| Formula | Symmetry | Case | Theory | Remark | Result |
|---|---|---|---|---|---|
| MoF6 adsorbed at the hydroxylated (111) facet of bixbyite-structured In2O3 bearing 3.4 bridging OH groups per nm² | - | coverage 0.56 per nm², reacted: split into MoOF5 (with O from the surface, on In) and F (on In), 1 Mo-F bond opened | RPBE-D3//r2SCAN+rVV10 | not checked against measurements; other products may be lower | E_ads for reactive adsorption from the gas phase (negative if exothermic) -2.57 eV |
| adsorbed AlH(CH3) on the Al/Sc-terminated (111) surface of Al3Sc at a cyclopentadienyl precoverage of 3.0 nm⁻² | - | 2.03 nm² cell | r2SCAN+rVV10//rev-vdW-DF2 | the same calculation in rev-vdW-DF2 missed its lab check on clean surfaces; the surface itself rearranges; an adsorbed state may be short-lived; may include a further rebuilding of the surface; the clean surface's cell may differ in width | adsorption energy difference from the bare surface (positive if weaker) 0.14 eV |
| cubic yttrium oxide | Ia-3 | Hf(Y)-Ca(Y) associate, charge +1, spin 1/2, on the Y site with 6 O at a mean 2.28 Å and the Y site with 6 O at a mean 2.28 Å, about C1 symmetry, nucleus: O with 4 Y at 2.26 to 2.35 Å, 2.83 Å from the atom with the most spin | HSE06 hybrid DFT | - | p-projected spin magnetization within the atom's PAW sphere 0.062 electrons |
| regular O atom near the interface of SiO2 on the polar faces of 4H-SiC | - | 0.9 Å into the amorphous SiO2 from interface 1, the Si face, (0001), of 4H-SiC against SiO2, total charge +1, reaction: H in a bond of the channel → H on the interface's O | r2SCAN + harmonic transition-state theory | one path at one site in one model; the reactants have a lower arrangement; only H's modes are counted; no tunnelling; not checked against measurements | forward kinetic isotope effect, kH/kD, at 125 °C 2.9; forward kinetic isotope effect, kH/kD, at 400 °C 2.0 |
| all-amorphous Al2O3-on-InGaZn4O7 stack | - | added N atom (bonded to 1 H at 1.00 Å, 1 Ga at 1.88 Å, 1 Al at 1.90 Å and 1 Zn at 1.95 Å; 0.4 Å into the amorphous Al2O3 from the interface) at an O vacancy with added NH (charge 0; at the interface) in a stack | PBEsol ΔSCF on HSE06 geometries | atoms' shifts narrowly missed their lab check; one small model of the interface; includes a wider rearrangement of the stack; atoms move off their sites | core-level N 1s binding energy (on a scale that puts the mean O 1s line of the amorphous Al2O3 at 531 eV, calibrated to one measured line of each element) 397.46 eV |
| a-In–Ga–Zn–O with cation ratio In:Ga:Zn = 5:1:6 | - | Zn atom (bonded to 6 O at 2.01 to 2.44 Å), defect-free, quenched sample 7 | HSE06 on r2SCAN geometries | such values missed their lab check; a learned potential made the glass | nuclear quadrupole coupling constant C_Q of ⁶⁷Zn -22.0 MHz |
| rearranged form of amorphous HfO2 with F, then modified (added HF: 6.7 per nm²) | - | recoil ejection of HfF5 from the surface, kick along the outward normal to the group HfF5 as a whole with ligands that it shared with its neighbours, which has 2 Hf-F and 3 F-Hf bonds to the surface and whose Hf lies 1.62 Å below the highest atom, 1.19 nm² cell at 0 K, one trajectory after a recoil of 12.83 eV | r2SCAN molecular dynamics | may be off, as the trajectory didn't conserve energy well; a learned potential made the glass | surface-normal KE of HfF5 at 17.8 fs 10.82 eV; surface-normal KE of HfF5 at 37.3 fs 8.58 eV; surface-normal KE of HfF5 at 58.3 fs 7.63 eV; surface-normal KE of HfF5 at 79.3 fs 7.31 eV; surface-normal KE of HfF5 at 101.8 fs 6.90 eV; surface-normal KE of HfF5 at 125.8 fs 6.46 eV |
| wurtzite AlN with 8.33% Zn and 8.33% Hf on the cation sublattice | - | (0001) film at +2% biaxial strain, one quasi-random Al40Zn4Hf4N48 cell, lowest unconstrained path found for polarization reversal in 48 formula units | HSE06 on r2SCAN+rVV10 geometries | - | calculated band-gap energy (at the transition state) 3.64 eV |
| t-HfO2 (space group P42/nmc) with 1.56% of the anion sites occupied by S | - | stress-free, Hf32O63S cell | r2SCAN meta-GGA | not checked against measurements; the tetragonal cell is distorted, and is tetragonal only on average | min(apc, bpc, cpc) 5.127 Å; pseudocubic lattice parameter bpc, with apc ≤ bpc ≤ cpc 5.132 Å; longest pseudocubic lattice constant 5.323 Å |
| TiO2-ended tetragonal SrTiO3(001) after HF adsorption at 14.9 per nm² on the bare surface | - | 1.21 nm² cell | r2SCAN+rVV10 | a rebuilt layer, which a real surface needn't reach; from a provisional projection | ICOHP_avg,before of retained Sr–O back bonds for surface Sr that ends up bonded to 1 added F -0.58 eV; bond-averaged ICOHP for intact back bonds from surface Sr with 1 added F to neighboring O, after modification -0.44 eV |
| (101) face of α-cristobalite (SiO2) bearing 4.9 single silanols (≡Si–OH) per square nanometre | - | reaction O-H* + ZnMe2 → O-ZnMe* + CH4 (first ligand exchange), 1.63 nm² cell | r2SCAN+rVV10 | - | final length of the Zn-O bond formed in the reaction 1.80 Å |
| I abstraction from adsorbed SiIOC(CH3)(CHC(CH3)(O)) to give adsorbed SiOC(CH3)(CHC(CH3)(O)) and adsorbed I on the Sc/Si-terminated ScSi(010) surface (axes c < a < b) | - | - | harmonic transition-state theory on rev-vdW-DF2 | this method missed its lab check on barriers | log10 k_fwd (s⁻¹) at 200 °C 11.8; log10 k_fwd (s⁻¹) at 300 °C 11.9; log10 k_fwd (s⁻¹) at 400 °C 11.9; log10 of the reverse reaction rate per site in s⁻¹ at unit coverages and 300 °C 3.8 |
| reactant complex of the gas-phase ligand exchange Ru(CH3)Cp(CO)2 + AlCl3 → Ru(CH3)Cl(CO)2 + AlCpCl2 | - | singlet | PW6B95-D3(BJ)//ωB97X-D3(BJ) | not checked against measurements | enthalpy minus the summed enthalpies of the isolated reactants, all at 298 K -67.5 kJ/mol |
| adsorbate-free Co(0001) | - | C atom (in C5H16NSi2; bonded to 3 H and Si; one of 5 alike) of reacted SiMe3(NHSiMe3) (split into C5H16NSi2 (on Co) and CH3 (on Co)), coverage 0.68 per nm² | PBEsol ΔSCF on r2SCAN+rVV10 geometries | not checked against measurements; other products may be lower | core-level C 1s binding-energy shift (relative to C bonded to 3 H and Si in gaseous SiMe3(NHSiMe3), after adding the adsorbate-free surface's work function) -0.81 eV |
| adsorbate-free Mo(110) | - | band of the scissor of CH2 bonded to C and Zn (one mode per cell) at the reacting site after the step ZnEt2 → ZnEt* + Et*, 1.1 nm² cell | DFT (PBEsol) | not checked against measurements; the product may have lower forms | IR intensity per cell from the dynamic dipole normal to the surface 0.5 km/mol |
| the reaction CO2* → CO* + O* on Al/Cu-terminated θ-CuAl2(101) | - | - | rev-vdW-DF2 | the surface itself rearranges | O-C bond length in the transition state (breaking bond) 1.42 Å; magnitude of the TS imaginary frequency with the slab atoms held fixed 90 cm⁻¹; total net Bader charge of the adsorbed species in the TS geometry -1.28 e; zero-point energy contribution to the forward activation barrier -0.03 eV |
| aqueous oxidation of the Si-Si bond of Si(OH)3-SiH2BH3⁻ (a cluster model of boron-doped silicon) by HO2⁻ | - | 3 further explicit waters, etchant at 1 mol/L, multistep oxidation | ωB97M-V/SMD//B3LYP-D4 | this method missed its lab check; continuum solvation is poor at so high a charge | electronic part (gas phase) of the Gibbs activation barrier at 25 °C 189.8 kJ/mol; continuum solvation component of the Gibbs free energy barrier at 25 °C -210.3 kJ/mol; ZPE correction to the activation free energy at 25 °C 14.9 kJ/mol; thermal contribution to the activation enthalpy (excluding zero-point energy) at 25 °C -3.6 kJ/mol; entropy correction (-TΔS) to the Gibbs activation energy at 25 °C 61.6 kJ/mol |
| periclase (magnesium oxide) | - | point defect C(O), net spin 1 μB at charge -1 and 0 μB at charge -2 | r2SCAN meta-GGA | such energies were too low in their lab check | photon energy of vertical emission on electron capture at charge -1, if radiative 0.34 eV; vertical photoionisation energy for electron release from charge state -2 2.58 eV; vertical emission energy for recombination of a valence band hole with the defect in charge state -2 3.11 eV; optical ionization energy (vertical) for hole detrapping from charge -1 5.35 eV |
| Ru at the Mo/β-Si3N4 coincidence phase boundary, (110) plane of Mo against (0001) plane of β-Si3N4 | - | one solute atom per 1.05 nm², matched at 15:2 surface cells, rotated by 19.5°, Si3N4 strained by 3.6% and 1.5% | r2SCAN meta-GGA | not checked against measurements; an idealized interface, with no sites tried inside the Si3N4; the fracture surfaces are metastable; the parted face has a broken bond, near which the guest sits; includes a transfer of charge that parted faces wouldn't have | surface segregation energy, substitutional solute in bulk Mo to the Si3N4 fracture surface, negative if bound -0.44 eV |
| surface reaction NiCl2(ads) → NiCl(ads) + Cl(ads) on NiSi(111) (Ni/Si termination, Ni precoverage 7.8 nm⁻²) | - | 1.16 nm² cell | r2SCAN+rVV10//rev-vdW-DF2 | the same calculation in rev-vdW-DF2 missed its lab check on clean surfaces' barriers; it may split as it lands; the barrier may be too high, as the path starts above the reactants' lowest state; the saddle has no imaginary mode on a rigid slab | reaction barrier measured from the adsorbed reactant 0.23 eV |
| a-HfO2/1L-MoS2 heterostructure | - | O atom (bonded to 3 Hf at 2.15 to 2.31 Å; 0.0 Å from the defect's centre; 2.0 Å into the amorphous HfO2 from the interface) at an O dangling bond (backed by three Hf) (charge -1; 2.0 Å into the amorphous HfO2 from the interface) in a stack | HSE06 ΔSCF on HSE06+D3(BJ) geometries | atoms' shifts narrowly missed their lab check; one small model of the interface | O 1s binding energy shift with respect to the same atom without the defect -2.52 eV |
| BaZrO3 (perovskite, 8 f.u.) with Zn-for-Zr substitution (×1) and O vacancy (×1) | - | lowest arrangement found, stress-free, space group Cm, pseudocubic axes a ≤ b ≤ c, single domain at 0 K and fixed strain | r2SCAN+rVV10 with PBEsol's Born charges and ε∞ | this method missed its lab check; the cell is polar, so this may be a frozen ferroelectric's response; its symmetry isn't settled | smallest principal static dielectric constant εs,min 41.6; middle eigenvalue of the static dielectric tensor 41.7; max. principal static k-value 42.0 |
| 3C-SiC:O (F-43m, [O] = 1.5×10²¹ cm⁻³, 3.12% of Si sites) | - | periodic array of neutral dopants, at the undoped r2SCAN lattice, site symmetry mm2, no spin-orbit coupling | HSE06 on r2SCAN geometries | not checked against measurements | dopant-induced VB edge shift (host-core reference) -0.011 eV; spectral weight retained by the valence band edge 88 %; O-projected weight of the valence-band edge 4.2 %; valence band edge spin splitting (minority minus majority) 0.049 eV; EC(doped) − EC(undoped) with the host cores aligned 0.203 eV; band-unfolding weight of the CBM state 92 % |
| the gas-phase dissociative electron attachment e⁻ + BCl2(hfac) → BCl(hfac) + Cl⁻ | - | hfac: hexafluoroacetylacetonato | ωB97M-V//ωB97X-D3(BJ) | not checked against measurements | thermodynamic threshold energy at 0 K -0.98 eV |